DFT results

DFT (r2SCAN) gives Na3Pu3TeS8 [R-3m] a volume of 25 A^3/atom.